{"formula": "amorphous HfO2 with 6.7 OH per 100 Å² of surface", "case": "tetrakis(dimethylamido)hafnium adsorbed on a full inhibitor layer of octylphosphonic acid (bound by OctPO3H2 + OH* → PC8H17O3* + H* + H2O; 5.0 per nm²), less one molecule per cell,, 1.19 nm² cell, gas at 10 Pa", "xc": "transition-state theory on optB88-vdW//r²SCAN+rVV10", "remark": "not checked against measurements; one patch of a glass that a learned potential made; the reference layer relaxed to a lower form; with estimated vibrations", "log10 of the equilibrium fractional coverage by the intact molecule at 250 °C, ignoring reactions": -5.9}